First-principles data

Task: estimate the HSE06 result for CdBeGe2N4 [I-4].
Answer: calculated direct band gap 2.99 eV

Q: What does QSGW give for Ruddlesden-Popper Sr<sub>2</sub>TiO<sub>4</sub>?
A: The QSGW direct band gap is 5.17 eV.

Q: What does Boltzmann equation in the hybrid HSE06, with Se's mass set to 32.1 give for Nd2O2Se [P-3m1] (temperature: 300, mass of: Se, mass: 32.1)?
A: The ⟨κ<sub>l</sub>⟩ (300 K, BTE, HSE06, one element assigned a different mass) is 12.29 W m-1 K-1, the lattice thermal conductivity along the most conductive direction at 300 K from the Boltzmann transport equation (HSE06, atomic mass of one element changed) is 13.47 W m-1 K-1, the lattice thermal conductivity along the least conductive direction at 300 K (BTE, HSE06, atomic mass of one element changed) is 9.94 W m-1 K-1, the κ<sub>ph</sub> along the most conductive direction divided by κ<sub>ph</sub> along the least conductive at 300 K (Peierls–Boltzmann equation, HSE06, one element's mass artificially changed) is 1.35, the directionally averaged lattice thermal conductivity of the isotopically pure crystal at 300 K from the Boltzmann transport equation using HSE06, with an altered atomic mass for one element is 12.64 W m-1 K-1 and the average fractional linewidth Γ/ω at T = 300 K from the HSE06 phonon BTE with a fictitious mass for one atomic species is 1.40 %.

Task: estimate the Meep, on r²SCAN with the gap of HSE06 result for SrBiVO<sub>5</sub> [P-1].
Answer: extinction ratio of the wire-grid polariser at a wavelength of 365 nm 0.0 dB and WGP transmittance at 365 nm 96 %

Task: estimate the r2SCAN result for AlGe<sub>3</sub>C<sub>3</sub>N [Pm].
Answer: E<sub>form</sub> 0.00 eV/atom

Task: estimate the r2SCAN result for Y2Co3Ga9 [Cmcm].
Answer: magnetization M 0.00 μ_B/atom

Q: What does r²SCAN+rVV10 give for BiGa<sub>2</sub>S<sub>4</sub> [P4/nnc]?
A: The κ<sub>ph</sub>,a (300 K, r2SCAN BTE) is 3.37 W m-1 K-1, the b-axis lattice thermal conductivity at 300 K from the Boltzmann transport equation with r2SCAN is 3.37 W m-1 K-1, the lattice contribution to the c-axis thermal conductivity at 300 K from Boltzmann transport theory at the r2SCAN level is 7.59 W m-1 K-1, the r2SCAN BTE mean free path Λ<sub>50</sub> at 50% thermal conductivity accumulation at 300 K is 61.9 nm, the lattice contribution to the thermal conductivity at 300 K (directional average, single isotope per element, r2SCAN + BTE) is 4.90 W m-1 K-1 and the fractional four-phonon contribution to the inverse lifetime of heat-carrying phonons at 300 K from Boltzmann transport theory at the r2SCAN level is 7.4 %.

Q: What does r2SCAN give for a (111)-oriented surface of Ca<sub>2</sub>NdTaO<sub>6</sub> [P2<sub>1</sub>]?
A: The surface formation energy is 1.31 J/m².

Q: What does r2SCAN give for Ac<sub>2</sub>Hg<sub>5</sub> [Ibam]?
A: The second-highest principal plasma energy divided by the highest is 0.97, the solar absorptance α<sub>s</sub> (flat surface) is 34 %, the visible light transmittance of a film 10 nm thick is 31 %, the plasmonic quality factor −ε<sub>1</sub>/ε<sub>2</sub> at 633 nm is 0.62, the optical reflectivity at a wavelength of 633 nm is 64 % and the reflectance difference between polarizations at 633 nm is 5 points.

Q: What does derived from AMSET without the carriers' screening of phonons (r²SCAN's bands fitted to HSE06's, with spin-orbit coupling), and from the phonons' Boltzmann equation (r²SCAN+rVV10) give for Sc2GeTe4 [C2/m]?
A: The maximum n-type thermoelectric figure of merit at 600 K (κ<sub>L</sub> scaled from 300 K) is 1.109.

Task: estimate the r²SCAN+rVV10 result for BeZnSn<sub>2</sub>As<sub>4</sub> [I-4].
Answer: elastic shear modulus 41 GPa and elastic modulus (E) 102 GPa

Task: estimate the r2SCAN result for Zr<sub>3</sub>Ru [I-42m].
Answer: magnetization M 0.00 μ_B/atom

Q: What does r2SCAN give for MgZn<sub>2</sub>S<sub>3</sub> [Cmc2<sub>1</sub>]?
A: The highest principal lattice thermal conductivity (LTC) at 300 K from an r2SCAN phonon BTE calculation is 16.84 W m-1 K-1 and the increase in κ<sub>L</sub> from natural abundance to isotopically pure at 300 K in r2SCAN is 2.95 %.

Task: estimate the r²SCAN+rVV10 result for Th<sub>2</sub>TlH<sub>4</sub> [I4/mcm].
Answer: E<sub>form</sub> -0.54 eV/atom

Task: estimate the r²SCAN+U result for Ba<sub>2</sub>CuSi<sub>2</sub>O<sub>7</sub> [P-42<sub>1</sub>m].
Answer: maximum local magnetic moment 0.68 Bohr magnetons, magnetic polarization J 0.00 T and min(E<sub>non</sub>-FM) − E<sub>FM</sub> -6 meV per magnetic atom

Q: What does r²SCANh, of the electrons alone, at long wavelengths give for CuGaSnS<sub>4</sub> [I-4]?
A: The optical birefringence is 0.044 and the n is 2.528.